Simulation summary

Crystal; Case; Theory; Remark; Result
*Al(CH3)3I → *Al(CH3)3 + *I on Al3Ta(110) (Al-terminated); -; harmonic transition-state theory on r2SCAN+rVV10//rev-vdW-DF2; "the same calculation in rev-vdW-DF2 missed its lab check on barriers; only an estimate, as no saddle converged"; "log10 of the forward rate constant in s⁻¹ (200 °C) 10.9; log10 of the forward rate constant in s⁻¹ (300 °C) 11.4; log10 of the forward rate constant in s⁻¹ (400 °C) 11.7; log10 of the backward rate constant in s⁻¹ (300 °C, per site at unit coverages) 6.6"
the reaction chd* → cyclo[CH2CHCHCHCHCH]* + H* on W(110); chd: 1,3-cyclohexadiene; harmonic transition-state theory on rev-vdW-DF2; this method missed its lab check on barriers; "log10 of the forward rate constant in s⁻¹ (200 °C) 11.7; log10 of the forward rate constant in s⁻¹ (300 °C) 12.0; log10 of the forward rate constant in s⁻¹ (400 °C) 12.2; log10 of the backward rate constant in s⁻¹ (300 °C, per site at unit coverages) 5.4; log10 of the reaction probability per collision from the gas (300 °C) 0.0"
reaction CoO(Cp)* → Co(Cp)* + O* on Co(0001); -; harmonic transition-state theory on rev-vdW-DF2; "this method missed its lab check on barriers; the barrier may be too low, as DFT didn't follow the whole path; the barrier may be far too high, as the path may not begin at the reactant's lowest pose"; "log10 of the forward rate constant in s⁻¹ (200 °C) 5.8; log10 of the forward rate constant in s⁻¹ (300 °C) 7.0; log10 of the forward rate constant in s⁻¹ (400 °C) 7.8; log10 of the backward rate constant in s⁻¹ (300 °C, per site at unit coverages) 6.6"
conversion of adsorbed Ru(CH3) and adsorbed oxygen into adsorbed Ru(CH2) and adsorbed OH on Ru(0001); -; harmonic transition-state theory on r2SCAN+rVV10//rev-vdW-DF2; the same calculation in rev-vdW-DF2 missed its lab check on barriers; "log10 of the forward rate constant in s⁻¹ (200 °C, per site at unit coverages) -3.1; log10 of the forward rate constant in s⁻¹ (300 °C, per site at unit coverages) -0.5; log10 of the forward rate constant in s⁻¹ (400 °C, per site at unit coverages) 1.3; log10 of the backward rate constant in s⁻¹ (300 °C, per site at unit coverages) 6.1"
the reaction PtF6* → PtF5* + F* on Si-terminated PtSi(011) (axes b < a < c); -; harmonic transition-state theory on r2SCAN+rVV10//rev-vdW-DF2; "the same calculation in rev-vdW-DF2 missed its lab check on barriers; it probably has a faster way to split; further bonds break past the saddle"; "log10 of the forward rate constant in s⁻¹ (200 °C) 12.4; log10 of the forward rate constant in s⁻¹ (300 °C) 12.5; log10 of the forward rate constant in s⁻¹ (400 °C) 12.6; log10 of the backward rate constant in s⁻¹ (300 °C, per site at unit coverages) -11.3; log10 of the reaction probability per collision from the gas (300 °C) 0.0"
the reaction cyclo[CH2CH2CH2CH2CH2CH2]* → cyclo[CH2CH2CH2CH2CH2CH]* + H* on Rh(111); -; harmonic transition-state theory on rev-vdW-DF2; this method missed its lab check on barriers; "log10 of the forward rate constant in s⁻¹ (200 °C) 7.1; log10 of the forward rate constant in s⁻¹ (300 °C) 8.1; log10 of the forward rate constant in s⁻¹ (400 °C) 8.8; log10 of the backward rate constant in s⁻¹ (300 °C, per site at unit coverages) 8.0; log10 of the reaction probability per collision from the gas (300 °C) -0.8"
cyclo[C(CHCH)CHCHCHCHCH]* + O* → cyclo[C(CHC)CHCHCHCHCH]* + OH* on Mo(111); -; harmonic transition-state theory on optB88-vdW//rev-vdW-DF2; the same calculation in rev-vdW-DF2 missed its lab check on barriers; "log10 of the forward rate constant in s⁻¹ (200 °C, per site at unit coverages) 7.2; log10 of the forward rate constant in s⁻¹ (300 °C, per site at unit coverages) 8.3; log10 of the forward rate constant in s⁻¹ (400 °C, per site at unit coverages) 9.1; log10 of the backward rate constant in s⁻¹ (300 °C, per site at unit coverages) 8.7"
CH3NCHC(a) → CH2NCHC(a) + H(a) on CoSi(100)-Co/Si; -; harmonic transition-state theory on optB88-vdW//rev-vdW-DF2; the same calculation in rev-vdW-DF2 missed its lab check on barriers; "log10 of the forward rate constant in s⁻¹ (200 °C) -1.4; log10 of the forward rate constant in s⁻¹ (300 °C) 1.1; log10 of the forward rate constant in s⁻¹ (400 °C) 2.8; log10 of the backward rate constant in s⁻¹ (300 °C, per site at unit coverages) 8.9"
*MoNF2 + *H → *MoNF + *HF over Mo/N-terminated β-phase Mo2N(001); -; harmonic transition-state theory on rev-vdW-DF2; this method missed its lab check on barriers; "log10 of the forward rate constant in s⁻¹ (200 °C, per site at unit coverages) -4.7; log10 of the forward rate constant in s⁻¹ (300 °C, per site at unit coverages) -1.4; log10 of the forward rate constant in s⁻¹ (400 °C, per site at unit coverages) 0.9; log10 of the backward rate constant in s⁻¹ (300 °C, per site at unit coverages) 10.3"
ligand loss from Al(CH3CH(CH2)CH3)2F* to give Al(CH3CH(CH2)CH3)F* and CH3CH(CH2)CH3* on aluminum/rhodium-terminated RhAl(110); -; harmonic transition-state theory on r2SCAN+rVV10//rev-vdW-DF2; the same calculation in rev-vdW-DF2 missed its lab check on barriers; "log10 of the forward rate constant in s⁻¹ (200 °C) 8.7; log10 of the forward rate constant in s⁻¹ (300 °C) 9.4; log10 of the forward rate constant in s⁻¹ (400 °C) 10.0; log10 of the backward rate constant in s⁻¹ (300 °C, per site at unit coverages) 8.7; log10 of the reaction probability per collision from the gas (300 °C) 0.0"
surface reaction Al(CH3)3F* + TiF3* ⟶ Al(CH3)2F* + Ti(CH3)F3* on the Al-terminated Al3Ti(110) slab; -; harmonic transition-state theory on optB88-vdW//rev-vdW-DF2; the same calculation in rev-vdW-DF2 missed its lab check on barriers; "log10 of the forward rate constant in s⁻¹ (200 °C, per site at unit coverages) 10.8; log10 of the forward rate constant in s⁻¹ (300 °C, per site at unit coverages) 11.1; log10 of the forward rate constant in s⁻¹ (400 °C, per site at unit coverages) 11.3; log10 of the backward rate constant in s⁻¹ (300 °C, per site at unit coverages) 4.5"
the reaction SiClF3* → SiClF2* + F* on Ni-terminated δ-Ni2Si(100) (axes b < a < c); -; harmonic transition-state theory on r2SCAN+rVV10//rev-vdW-DF2; "the same calculation in rev-vdW-DF2 missed its lab check on barriers; DFT didn't follow the whole path"; "log10 of the forward rate constant in s⁻¹ (200 °C) 2.9; log10 of the forward rate constant in s⁻¹ (300 °C) 4.5; log10 of the forward rate constant in s⁻¹ (400 °C) 5.6; log10 of the backward rate constant in s⁻¹ (300 °C, per site at unit coverages) 1.6; log10 of the reaction probability per collision from the gas (300 °C) -6.1"